Calculated properties

Compound	Symmetry	System	Functional	Result
hcp Ru	P63/mmc	+2% uniaxial strain along [1-100], other dimensions held	MS2	density of states N(E) averaged over approximately E_F ± 0.2 eV 0.809 states/eV per atom; average Fermi velocity 6.395 10⁵ m/s
Ta3NbAsSb3	#8	-	LDA	density of states N(E) averaged over approximately E_F ± 0.2 eV 0.252 states/eV per atom